Simulation summary

Compound  Space group  Method  Remark  Energy of mixing from Rb2KPdF6 and Rb2KPdCl6 in the I4/m structure [meV/atom]
Cl₄F₂KPdRb₂  #12  hybrid DFT (HSE06)  doubtful: the cell and its end members may not have kept one structure  -11.58